When the SnPtO4 (100) surface (Cmmm, No. 65) (9.8 Å slab) is calculated with DFT (PBEsol), the vacuum work function is 7.27 eV.
When the Fe8Si (100) surface (I4/mmm, No. 139) (10.9 Å slab) is calculated with rMS-RPBEl (remark: doubtful), the vacuum work function is 3.83 eV.
We ran rev-vdW-DF2 on the (100) surface of TaWMo (Fmm2) (4.8 Å film) and found that its vacuum work function is 4.19 eV.
We ran vdW-DF3-opt1 on the Rh2Au3Zn4 (10-10) surface (P-3m1, No. 164) (7.4 Å slab) and found that its vacuum work function is 4.82 eV.
We ran HISS on the PdAuBi6 (11-20) surface (R-3, No. 148) (7.0 Å slab) (remark: doubtful) and found that its vacuum work function is 4.31 eV.
We ran DFT (PBEsol) on the (010) surface of ScHfAu4 (C2/m) (5.3 Å film) and found that its vacuum work function is 4.18 eV.
When the Sc2Ru3Al (010) surface (Cmmm, No. 65) (6.6 Å slab) is calculated with hybrid DFT (HSE06) (remark: doubtful), the vacuum work function is 4.37 eV.
When the Cu2Sn3 (0001) surface (R-3c, No. 167) (7.9 Å slab) is calculated with HISS, the vacuum work function is 3.92 eV.
We ran DFT (PBEsol) on the MgTi2C (11-20) surface (R3m, No. 160) (4.6 Å slab) and found that its vacuum work function is 3.35 eV.
When the Ti2TaMn (110) surface (P4/mmm, No. 123) (16.8 Å slab) is calculated with DFT (PBEsol), the vacuum work function is 4.52 eV.
When a slab cut parallel to the (110) plane of Nb2WMo (approximately 9 Å thick, with Ta on the outermost Mo sites) is calculated with hybrid DFT (HSE06), the vacuum work function is 4.82 eV.
When the Hf4NiAl (101) surface (P4/mcc, No. 124) (4.1 Å slab) is calculated with hybrid DFT (HSE06), the vacuum work function is 3.73 eV.
When the Zr2Ni4ZnAl (10-10) surface (P-3m1, No. 164) (10.5 Å slab) is calculated with DFT (r2SCAN), the vacuum work function is 3.71 eV.
When a slab cut parallel to the (11-20) plane of In2CoNiSb2 (film thickness ~9 Å, {110}-oriented with respect to the parent cubic axes) is calculated with WC, the vacuum work function is 4.36 eV.
We ran DFT (PBEsol) on the CaPb (110) surface (P4/mmm, No. 123) (15.1 Å slab) and found that its vacuum work function is 3.05 eV.
When the CaLa4N4 (101) surface (I4/m, No. 87) (8.9 Å slab) is calculated with DFT (r2SCAN), the vacuum work function is 2.52 eV.
When the (11-20) surface of Pd2CuIn (P3m1) (7.3 Å film) is calculated with hybrid DFT (HSE06), the vacuum work function is 4.32 eV.
When the LaNiAl4Ge2 (10-10) surface (R-3m, No. 166) (5.9 Å slab) is calculated with MS0, the vacuum work function is 4.05 eV.
We ran BEEF-vdW on a slab cut parallel to the (001) plane of MnNi2 (film thickness ~11 Å, {100}-oriented with respect to the parent cubic axes) and found that its vacuum work function is 4.78 eV.
When the (11-20) surface of ScZnIn (P63mc) (8.9 Å film) is calculated with hybrid DFT (HSE06), the vacuum work function is 4.41 eV.
We ran DFT (PBEsol) on a slab cut parallel to the (010) plane of VHf3NbC5 (around 9 Å in thickness, indices relative to the ordered structure's axes, outermost Nb exchanged for Ta) and found that its vacuum work function is 3.87 eV.
When the ScZn2 (11-20) surface (P6/mmm, No. 191) (10.7 Å slab) is calculated with r2SCAN+rVV10, the vacuum work function is 4.35 eV.
We ran hybrid DFT (HSE06) on the Nb4WMo5 (110) surface (P4/mmm, No. 123) (4.5 Å slab) and found that its vacuum work function is 4.44 eV.
We ran DFT (r2SCAN) on the (100) surface of Ta7Mo (I4/mmm) (4.6 Å film) and found that its vacuum work function is 4.64 eV.
We ran DFT (LDA) on the AuInSb (11-20) surface (P3m1, No. 156) (12.2 Å slab) and found that its vacuum work function is 4.58 eV.
We ran hybrid DFT (HSE06) on the (110) surface of MgPd2Sb (Fm-3m) (9.1 Å film) and found that its vacuum work function is 4.32 eV.
We ran DFT (LDA) on the D019 MoIr3 (10-10) surface (14.2 Å slab) and found that its vacuum work function is 4.83 eV.
When the MgHf2In3 (100) surface (Cmmm, No. 65) (8.3 Å slab) is calculated with hybrid DFT (HSE06), the vacuum work function is 4.09 eV.
We ran DFT (LDA) on the YbRu2Si2 (100) surface (I4/mmm, No. 139) (8.3 Å slab) and found that its vacuum work function is 4.53 eV.
When the Mg3AuZn2 (110) surface (P4/mmm, No. 123) (7.0 Å slab) is calculated with WC (remark: doubtful: the cells may differ in a second way, such as a distortion that only some of them made, so their differences needn't come from the stated change), the vacuum work function is 4.17 eV.
When the Mn2Ge (001) surface (I4/mmm, No. 139) (12.3 Å slab) is calculated with hybrid DFT (HSE06), the vacuum work function is 3.55 eV.
We ran DFT (r2SCAN) on the WRu5 (10-10) surface (P-62m, No. 189) (12.2 Å slab) and found that its vacuum work function is 4.45 eV.